Calculated properties

WZrS2Te2 [P-6m2]
functional: r²SCAN+rVV10
average DOS within approximately ±0.2 eV of the Fermi level: 0.559 states/eV per atom
Hill shear modulus: 8.75 GPa
modulus of elasticity (Hill average): 24.52 GPa
single-crystal elastic constant C11: 81.88 GPa
single-crystal elastic constant C12: 77.94 GPa
single-crystal elastic constant C13: 13.60 GPa

FeCo2 [R3m], -1.5% biaxial strain in the (10-10) plane
functional: DFT (PBEsol)
average DOS within approximately ±0.2 eV of the Fermi level: 0.973 states/eV per atom
spin polarization near the Fermi level: -32.85 %
largest atomic spin magnetic moment: 2.671 μB
average in-plane stress (tensile positive): -5.798 GPa

C2CuN2S2 [P-1, no. 2], +1% (010) biaxial strain
functional: vdW-DF-cx
average DOS within approximately ±0.2 eV of the Fermi level: 0.292 states/eV per atom
energy difference ΔE with respect to the unstrained lattice: 0.170 meV atom⁻¹
average in-plane stress (tensile positive): 0.232 GPa

InGaNSb [P3m1], at 1.5 GPa
functional: rev-vdW-DF2
average DOS within approximately ±0.2 eV of the Fermi level: 0.206 states/eV per atom
Fermi velocity averaged over the Fermi surface: 3.951 10⁵ m/s

MoW [Cmmm, no. 65]
functional: AM05
average DOS within approximately ±0.2 eV of the Fermi level: 0.523 states/eV per atom
Hill shear modulus: 142.4 GPa
modulus of elasticity (Hill average): 369.8 GPa
relative energy E_rel vs. the CsCl-type polymorph: 5.35 meV atom⁻¹

rammelsbergite (nickel diarsenide) [Pnnm, no. 58]
functional: DFT (PBE)
average DOS within approximately ±0.2 eV of the Fermi level: 0.422 states/eV per atom

AgAlCo [R3m, no. 160]
functional: r2SCAN meta-GGA
average DOS within approximately ±0.2 eV of the Fermi level: 0.312 states/eV per atom
Fermi velocity averaged over the Fermi surface: 6.583 10⁵ m/s
spin polarization near the Fermi level: 4.43 %
largest atomic spin magnetic moment: 1.559 μB

CoGeNiSi [Pm, no. 6], -1% uniaxial strain parallel to [001]
functional: DFT (PBEsol)
average DOS within approximately ±0.2 eV of the Fermi level: 0.369 states/eV per atom
energy difference ΔE with respect to the unstrained lattice: 0.596 meV atom⁻¹
uniaxial stress (tension positive): -1.442 GPa